Computed values

## phenacite-type germanium nitride, (0001) face, 7.7 Å film
SCAN results
EA: 5.12 eV

## wurtzite Si<sub>0.5</sub>Ge<sub>0.5</sub>, (11-20) face, 7.9 Å film, hydrogen-capped
MS2 results
EA: 2.91 eV

## MgSiO3 (C2/m), (100) surface, 20.8 Å film
PBE+D3(BJ) results
EA: 3.38 eV

## ordered Si<sub>1.5</sub>Ge<sub>0.5</sub>C (#44), (100) face, 6.2 Å film
PBEsol results
EA: 4.78 eV

## α-Sn (Fd-3m), (110) surface, 4.7 Å film, hydrogen-capped
r²SCAN+rVV10 results
EA: 3.60 eV

## GeSc<sub>2</sub>SeTe<sub>3</sub> (#44), (010) face, 8.7 Å film
PBE results
EA: 4.15 eV

## Bi4Sb2Te9 (C2/m), sheet, 1 layer
rVV10 results
EA: 4.62 eV

## indium antimonide, (110)-oriented film, about 9 Å thick, with As for the outermost Sb
LDA results
EA: 4.33 eV

## SrSnS<sub>3</sub> (#62), (010) face, 5.8 Å film
r2SCAN results
EA: 4.38 eV

## Mg<sub>6</sub>SiGe<sub>2</sub> (#71), (100) face, 4.5 Å film
PBE results
EA: 3.40 eV

## Hf4P2Se3SCl2, sheet
HSE06 results
remark: doubtful
EA: 4.87 eV

## Y<sub>2</sub>CdZrO<sub>6</sub> (#14), (001) face, 5.8 Å film
PBE results
EA: 3.70 eV

## antimony telluride (#166), 2D form, 3 layers
PBE+D3(BJ) results
EA: 4.28 eV

## Ge3Si (P63mc), (10-10) surface, 3.4 Å film, hydrogen-capped
LDA results
EA: 3.17 eV

## ScInO<sub>3</sub> (#161), (11-20) face, 10.8 Å film
PBEsol results
EA: 4.53 eV

## Janus SnSSe (#156), 2D form, 4 layers
LDA results
remark: doubtful
EA: 5.27 eV